Computed values

DFT-r2SCAN predicts that CoPdSe$_3$ [#2] has a saturation magnetisation μ_0M_s of 0.13 T and a spin polarization ratio at the Fermi level of 8 %.
DFT-r2SCAN predicts that RhPt$_2$Zn$_4$ [#139] has a heat of formation of -0.52 eV per atom.
DFT-r2SCAN predicts that Mg$_5$Au$_2$Ge [#55] has an imaginary part of the interband dielectric function at 3 eV of 10 and an imaginary part of the interband dielectric function at 5 eV of 3.3.
DFT-r2SCAN gives SrPd$_2$ZnAl [#119] an average Bader charge of Sr of 1.40 e, an average Bader charge of Pd of -1.53 e, an average Bader charge of Zn of 0.19 e and an average Bader charge of Al of 1.46 e.
r²SCAN+U gives MgMnV$_5$O$_{12}$ [#1] a Mn 3d electron count per atom (filled states) of 5.1, an occupied Mn 3d band centre relative to the VBM of -3.61 eV, a V 3d electron count per atom (filled states) of 3.0, an occupied V 3d band centre relative to the VBM of -4.35 eV, an O 2p electron count per atom (filled states) of 4.9 and an occupied O 2p band centre relative to the VBM of -4.80 eV.
DFT-r2SCAN predicts that Mn$_2$ZnGa [#123] has a logarithmic derivative of the magnetic moment with respect to volume of 0.68 and a bulk modulus of elasticity of 89.8 GPa.
DFT-r2SCAN gives Cu$_3$Sn [#63] a mean atoms-in-molecules (AIM) basin volume for Cu of 12.6 Å3 and a mean atoms-in-molecules (AIM) basin volume for Sn of 18.2 Å3.
DFT-r2SCAN predicts that Mg$_8$InGa$_5$ [#82] has a mean atoms-in-molecules (AIM) basin volume for Mg of 7.8 Å3, a mean atoms-in-molecules (AIM) basin volume for In of 40.3 Å3 and a mean atoms-in-molecules (AIM) basin volume for Ga of 37.8 Å3.
r²SCAN+rVV10 gives the 119Sn Mössbauer spectrum of Ba$_2$SnBiSb [#59] a Sn Mössbauer isomer shift with respect to CaSnO$_3$ or SnO$_2$ of 2.14 mm/s, a QS(Sn) of 2.31 mm/s, an EFG tensor eigenvalue V$_{zz}$ for Sn of -27.4 ×10²¹ V/m² and a quadrupole asymmetry parameter for tin of 0.34.
DFT-r2SCAN gives ZrAg2Zn [P4mm] a σ$_{abs}$/V for a small spherical nanoparticle in water at λ = 400–700 nm of 23 μm²/μm³ and a σ$_{abs}$/V for a small spherical nanoparticle in water at λ = 700–1350 nm of 5.2 μm²/μm³.
DFT-r2SCAN gives Pd3Ag2 [R-3m] a palladium 4d density of states at the Fermi energy per eV per palladium atom of 1.00 and a silver 4d density of states at the Fermi energy per eV per silver atom of 0.040.
DFT-r2SCAN predicts that La$_{15}$FeGe$_9$ [#186] has a lanthanum 5d density of states at the Fermi energy per eV per lanthanum atom of 0.84, a lanthanum 4f density of states at the Fermi energy per eV per lanthanum atom of 0.065, an iron 3d density of states at the Fermi energy per eV per iron atom of 0.26, a germanium 4s density of states at the Fermi energy per eV per germanium atom of 0.010 and a germanium 4p density of states at the Fermi energy per eV per germanium atom of 0.15.
DFT-r2SCAN predicts that In$_2$TiTa$_2$S$_6$ [#12] has an average Bader charge of In of 0.57 e, an average Bader charge of Ti of 1.75 e, an average Bader charge of Ta of 1.82 e and an average Bader charge of S of -1.09 e.
DFT-r2SCAN predicts that LaRhAs [#194] has a lanthanum 5d density of states at the Fermi energy per eV per lanthanum atom of 0.47, a lanthanum 4f density of states at the Fermi energy per eV per lanthanum atom of 0.098, a rhodium 4d density of states at the Fermi energy per eV per rhodium atom of 0.99, an arsenic 4s density of states at the Fermi energy per eV per arsenic atom of 0.020 and an arsenic 4p density of states at the Fermi energy per eV per arsenic atom of 0.67.
DFT-HSE06 gives Ra$_2$AmWO$_6$ [#225] a calculated minimum direct band gap of 0.34 eV.
r²SCAN with spin–orbit coupling gives RbCu$_2$ICl$_2$ [#11] a valence-band spin splitting Δ$_v$ of 0.00 meV, a valence-band spin-splitting coefficient α of 0.00 eV Å, a conduction-band spin splitting Δ$_c$ of 0.00 meV and a conduction-band spin-splitting coefficient α of 0.00 eV Å.
DFT-r2SCAN gives tricopper silicide [#139] a shear modulus of 66.4 GPa, a Young's modulus of 176 GPa, a Poisson's ratio of 0.32, a density of 7.83 g/cm3, a bulk modulus of elasticity of 164 GPa and a universal anisotropy index (5G_V/G$_R$ + K$_V$/K$_R$ − 6) of 0.63.
r²SCAN with spin–orbit coupling predicts that NaLiSnAs2 [C2/m] has a valence-band spin splitting Δ$_v$ of 0.00 meV, a valence-band spin-splitting coefficient α of 0.00 eV Å, a conduction-band spin splitting Δ$_c$ of 0.00 meV and a conduction-band spin-splitting coefficient α of 0.00 eV Å.
DFT-r2SCAN gives Ba$_3$OsO$_6$ [#2] a volume per atom of 16.8 Å3/atom.
DFT-r2SCAN gives VGeSb [#129] a real part of the dielectric function at 633 nm of 25 and an imaginary part of the relative permittivity at 633 nm of 24.
r²SCAN+rVV10 gives Ba$_2$YTaS$_6$ [#225] a nearest-neighbour bond length d(Ta–S) of 2.41 Å, a nearest-neighbour bond length d(Y–S) of 2.62 Å and a nearest-neighbour bond length d(Ba–S) of 3.56 Å.
DFT-r2SCAN gives silicon dioxide [#82] an electron effective mass of 0.58 m_0. In experiments on SiO2 (amorphous), the electron mass is 0.5 m_e (film, tunnelling effective mass, thermally grown thin oxide, Fowler-Nordheim tunnelling).
r²SCAN+U predicts that CoRhF$_6$ [#5] has a C$_{11}$ of 95.2 GPa, a C$_{12}$ of 43.1 GPa, a C$_{13}$ of 55.6 GPa, a C$_{22}$ of 107 GPa, a C$_{23}$ of 55.9 GPa and a C$_{33}$ of 125 GPa.
DFT-r2SCAN predicts that ZrRuRhIn [#216] has a σ$_{abs}$/V for a small spherical nanoparticle in water at λ = 400–700 nm of 9.9 μm²/μm³ and a σ$_{abs}$/V for a small spherical nanoparticle in water at λ = 700–1350 nm of 3.8 μm²/μm³.